Computed values

InGaAl2BP5 [Cm] by HSE06 => calculated smallest direct gap 1.382 eV, hole mass (harmonic mean over directions) 0.408 m_e
KNaSr2Cl6 [R3], -0.8% (10-10) biaxial strain by LC-ωPBE => calculated smallest direct gap 12.03 eV